Calculated properties

Q: What does r2SCAN give for YScNi4Ga2 in P-6m2?
A: The phonon-induced electrical resistivity parallel to the basal plane at 300 K is 16.23 μΩ cm, the phonon-limited electrical resistivity ρc at 300 K is 39.59 μΩ cm, the electron-phonon mass enhancement parameter λ is 0.356 and the electron mean free path at 300 K is 6.044 nm.

Q: What does PBEsol give for Nb3B2 in P4/mbm (on the lattice of V3B2)?
A: The phonon-induced electrical resistivity parallel to the basal plane at 300 K is 6.484 μΩ cm, the phonon-limited electrical resistivity ρc at 300 K is 3.907 μΩ cm, the electron-phonon mass enhancement parameter λ is 0.218 and the electron mean free path at 300 K is 21.30 nm.

Task: estimate the r2SCAN result for PdAuCu in I4mm.
Answer: phonon-induced electrical resistivity parallel to the basal plane at 300 K 2.180 μΩ cm, phonon-limited electrical resistivity ρc at 300 K 2.189 μΩ cm, electron-phonon mass enhancement parameter λ 0.095 and electron mean free path at 300 K 50.94 nm

Task: estimate the r2SCAN result for PtPd3 in I4/mmm.
Answer: phonon-induced electrical resistivity parallel to the basal plane at 300 K 12.67 μΩ cm, phonon-limited electrical resistivity ρc at 300 K 14.91 μΩ cm, electron-phonon mass enhancement parameter λ 0.473 and electron mean free path at 300 K 5.465 nm

Q: What does r2SCAN give for SrRhGe3 in I4mm?
A: The phonon-induced electrical resistivity parallel to the basal plane at 300 K is 30.93 μΩ cm, the phonon-limited electrical resistivity ρc at 300 K is 23.09 μΩ cm, the electron-phonon mass enhancement parameter λ is 0.449 and the electron mean free path at 300 K is 7.629 nm.

Q: What does r2SCAN give for LaScAuSi2 in I-4m2?
A: The phonon-induced electrical resistivity parallel to the basal plane at 300 K is 100.6 μΩ cm, the phonon-limited electrical resistivity ρc at 300 K is 51.04 μΩ cm, the electron-phonon mass enhancement parameter λ is 0.502 and the electron mean free path at 300 K is 3.628 nm.

Q: What does r2SCAN give for Ca2LaSc in P4mm (remark: doubtful)?
A: The phonon-induced electrical resistivity parallel to the basal plane at 300 K is 84.34 μΩ cm, the phonon-limited electrical resistivity ρc at 300 K is 91.89 μΩ cm, the electron-phonon mass enhancement parameter λ is 0.230 and the electron mean free path at 300 K is 5.274 nm.

Task: estimate the r2SCAN result for YAuNiGe2 in I-4m2.
Answer: phonon-induced electrical resistivity parallel to the basal plane at 300 K 31.43 μΩ cm, phonon-limited electrical resistivity ρc at 300 K 14.41 μΩ cm, electron-phonon mass enhancement parameter λ 0.476 and electron mean free path at 300 K 6.352 nm

Q: What does r2SCAN give for ScZrGa in P4/nmm?
A: The phonon-induced electrical resistivity parallel to the basal plane at 300 K is 37.52 μΩ cm, the phonon-limited electrical resistivity ρc at 300 K is 134.0 μΩ cm, the electron-phonon mass enhancement parameter λ is 0.404 and the electron mean free path at 300 K is 4.013 nm.

Q: What does r2SCAN give for Mg3Y3PdSi2 in P-62m?
A: The phonon-induced electrical resistivity parallel to the basal plane at 300 K is 88.92 μΩ cm, the phonon-limited electrical resistivity ρc at 300 K is 21.58 μΩ cm, the electron-phonon mass enhancement parameter λ is 0.237 and the electron mean free path at 300 K is 8.901 nm.

Task: estimate the r2SCAN result for Pd2AuAl3 in P4/mmm (on the lattice of Pd2NiAl3).
Answer: phonon-induced electrical resistivity parallel to the basal plane at 300 K 5.784 μΩ cm, phonon-limited electrical resistivity ρc at 300 K 6.764 μΩ cm, electron-phonon mass enhancement parameter λ 0.336 and electron mean free path at 300 K 19.46 nm

Task: estimate the r2SCAN result for ZrNiSi in I4/mmm.
Answer: phonon-induced electrical resistivity parallel to the basal plane at 300 K 31.41 μΩ cm, phonon-limited electrical resistivity ρc at 300 K 13.38 μΩ cm, electron-phonon mass enhancement parameter λ 0.381 and electron mean free path at 300 K 6.732 nm

Q: What does r2SCAN give for CaCo2Ge2 in I4/mmm?
A: The phonon-induced electrical resistivity parallel to the basal plane at 300 K is 17.36 μΩ cm, the phonon-limited electrical resistivity ρc at 300 K is 9.003 μΩ cm, the electron-phonon mass enhancement parameter λ is 0.167 and the electron mean free path at 300 K is 14.21 nm.

Q: What does PBEsol give for BaLaZn2Ge2 in P-3m1 (on the lattice of BaLaZn2Si2)?
A: The phonon-induced electrical resistivity parallel to the basal plane at 300 K is 67.11 μΩ cm, the phonon-limited electrical resistivity ρc at 300 K is 245.2 μΩ cm, the electron-phonon mass enhancement parameter λ is 0.529 and the electron mean free path at 300 K is 2.732 nm.

Q: What does r2SCAN give for MgNi2B2 in I4/mmm?
A: The phonon-induced electrical resistivity parallel to the basal plane at 300 K is 16.60 μΩ cm, the phonon-limited electrical resistivity ρc at 300 K is 12.94 μΩ cm, the electron-phonon mass enhancement parameter λ is 0.442 and the electron mean free path at 300 K is 5.972 nm.

Q: What does r2SCAN give for MgSr2Al7 in P-4m2?
A: The phonon-induced electrical resistivity parallel to the basal plane at 300 K is 12.07 μΩ cm, the phonon-limited electrical resistivity ρc at 300 K is 85.77 μΩ cm, the electron-phonon mass enhancement parameter λ is 0.206 and the electron mean free path at 300 K is 18.80 nm.

Task: estimate the PBEsol result for Ir3Ni in P-6m2.
Answer: phonon-induced electrical resistivity parallel to the basal plane at 300 K 14.50 μΩ cm, phonon-limited electrical resistivity ρc at 300 K 14.59 μΩ cm, electron-phonon mass enhancement parameter λ 0.555 and electron mean free path at 300 K 3.998 nm

Q: What does r2SCAN give for Hf2CoPdGe2 in P3m1?
A: The phonon-induced electrical resistivity parallel to the basal plane at 300 K is 54.42 μΩ cm, the phonon-limited electrical resistivity ρc at 300 K is 252.6 μΩ cm, the electron-phonon mass enhancement parameter λ is 0.408 and the electron mean free path at 300 K is 3.866 nm.

Q: What does PBEsol give for PtAg in P-3m1 (on the lattice of AuAg)?
A: The phonon-induced electrical resistivity parallel to the basal plane at 300 K is 11.65 μΩ cm, the phonon-limited electrical resistivity ρc at 300 K is 15.07 μΩ cm, the electron-phonon mass enhancement parameter λ is 0.399 and the electron mean free path at 300 K is 8.906 nm.

Q: What does r2SCAN give for ZrAgPdAl in I-4m2 (on the lattice of ZrRhPdAl)?
A: The phonon-induced electrical resistivity parallel to the basal plane at 300 K is 32.03 μΩ cm, the phonon-limited electrical resistivity ρc at 300 K is 52.27 μΩ cm, the electron-phonon mass enhancement parameter λ is 0.336 and the electron mean free path at 300 K is 6.618 nm.

Q: What does PBEsol give for beta-YAl3 in R-3m?
A: The phonon-induced electrical resistivity parallel to the basal plane at 300 K is 17.39 μΩ cm, the phonon-limited electrical resistivity ρc at 300 K is 16.75 μΩ cm, the electron-phonon mass enhancement parameter λ is 0.271 and the electron mean free path at 300 K is 11.98 nm.

Q: What does r2SCAN give for BaZn in P4/mmm (on the lattice of BaMg)?
A: The phonon-induced electrical resistivity parallel to the basal plane at 300 K is 54.09 μΩ cm, the phonon-limited electrical resistivity ρc at 300 K is 54.91 μΩ cm, the electron-phonon mass enhancement parameter λ is 0.792 and the electron mean free path at 300 K is 3.327 nm.

Task: estimate the r2SCAN result for Ba2Al7Sn in P-4m2.
Answer: phonon-induced electrical resistivity parallel to the basal plane at 300 K 13.78 μΩ cm, phonon-limited electrical resistivity ρc at 300 K 117.7 μΩ cm, electron-phonon mass enhancement parameter λ 0.343 and electron mean free path at 300 K 11.55 nm

Task: estimate the r2SCAN result for NbRuSi in P4/nmm.
Answer: phonon-induced electrical resistivity parallel to the basal plane at 300 K 32.65 μΩ cm, phonon-limited electrical resistivity ρc at 300 K 76.41 μΩ cm, electron-phonon mass enhancement parameter λ 0.645 and electron mean free path at 300 K 2.922 nm

Q: What does r2SCAN give for Sc4Cu3 in R-3m?
A: The phonon-induced electrical resistivity parallel to the basal plane at 300 K is 53.14 μΩ cm, the phonon-limited electrical resistivity ρc at 300 K is 59.38 μΩ cm, the electron-phonon mass enhancement parameter λ is 0.563 and the electron mean free path at 300 K is 2.773 nm.

Q: What does r2SCAN give for CuNbAl2 in P4/mmm?
A: The phonon-induced electrical resistivity parallel to the basal plane at 300 K is 7.928 μΩ cm, the phonon-limited electrical resistivity ρc at 300 K is 7.594 μΩ cm, the electron-phonon mass enhancement parameter λ is 0.146 and the electron mean free path at 300 K is 23.49 nm.

Q: What does r2SCAN give for WCu5 in P-62m (on the lattice of WRu5)?
A: The phonon-induced electrical resistivity parallel to the basal plane at 300 K is 44.10 μΩ cm, the phonon-limited electrical resistivity ρc at 300 K is 49.52 μΩ cm, the electron-phonon mass enhancement parameter λ is 0.254 and the electron mean free path at 300 K is 6.125 nm.

Q: What does r2SCAN give for SrZnCuGe2 in I-4m2?
A: The phonon-induced electrical resistivity parallel to the basal plane at 300 K is 13.66 μΩ cm, the phonon-limited electrical resistivity ρc at 300 K is 18.63 μΩ cm, the electron-phonon mass enhancement parameter λ is 0.305 and the electron mean free path at 300 K is 13.57 nm.

Q: What does r2SCAN give for TaNbV2C2 in P3m1?
A: The phonon-induced electrical resistivity parallel to the basal plane at 300 K is 27.13 μΩ cm, the phonon-limited electrical resistivity ρc at 300 K is 23.18 μΩ cm, the electron-phonon mass enhancement parameter λ is 0.194 and the electron mean free path at 300 K is 10.99 nm.

Task: estimate the PBEsol result for IrRh in R-3m.
Answer: phonon-induced electrical resistivity parallel to the basal plane at 300 K 5.052 μΩ cm, phonon-limited electrical resistivity ρc at 300 K 5.365 μΩ cm, electron-phonon mass enhancement parameter λ 0.401 and electron mean free path at 300 K 7.652 nm

Task: estimate the r2SCAN result for YRhCuSi2 in I-4m2 (on the lattice of YAuCuSi2).
Answer: phonon-induced electrical resistivity parallel to the basal plane at 300 K 38.63 μΩ cm, phonon-limited electrical resistivity ρc at 300 K 20.54 μΩ cm, electron-phonon mass enhancement parameter λ 0.540 and electron mean free path at 300 K 4.356 nm

Task: estimate the r2SCAN result for CaMgPd6 in P4/mmm.
Answer: phonon-induced electrical resistivity parallel to the basal plane at 300 K 13.36 μΩ cm, phonon-limited electrical resistivity ρc at 300 K 12.62 μΩ cm, electron-phonon mass enhancement parameter λ 0.250 and electron mean free path at 300 K 13.61 nm